Formula  Case  Theory  Remark  Segregation energy from a substitutional site in bulk Mo (negative if bound) [eV]
Ti-doped Σ19 (116)[1-10] symmetric tilt grain boundary in bcc Mo  most open Mo substitutional site, solute coverage 1/0.61 nm⁻²  DFT (r2SCAN)  this method missed its lab check  -0.10